wurtzite AlN [P63mc], Au on Al's site, charge +2, spin 1, about C3v symmetry, nucleus: Au with 4 N at 2.07 to 2.10 Å, part of the defect, 2.09 Å from the atom with the most spin by PBEsol on HSE06 geometries (remark: transition-metal guests' couplings missed their lab check; the orbital term is left out, and may be large) → isotropic part of the ¹⁹⁷Au hyperfine tensor -49.6 MHz, axial hyperfine constant b of the ¹⁹⁷Au nucleus (where A∥ = a + 2b) -12.3 MHz
Si (silicon), complex formed by gold at a substitutional site and a vanadium interstitial, charge -1, spin 3/2, about C3v symmetry, nucleus: Au with 4 Si at 2.31 to 2.46 Å and 1 V at 2.61 Å, part of the defect, 2.61 Å from the atom with the most spin by HSE (remark: transition-metal guests' couplings missed their lab check; sensitive to the k-mesh) → isotropic part of the ¹⁹⁷Au hyperfine tensor 14.6 MHz, axial hyperfine constant b of the ¹⁹⁷Au nucleus (where A∥ = a + 2b) 1.41 MHz